DFT results

According to TASK, a substitutional carbon defect (C_Si) near the SiO₂-on-SiC interface (4H polytype, (112̄0) plane) (0.9 Å from interface 1, 4H-SiC side) (remark: one site in one model; shallow levels aren't counted) has a stable charge state at the VBM of 4H-SiC of 0.00 e and a lowest-formation-energy charge state at the 4H-SiC conduction band minimum of -1 e.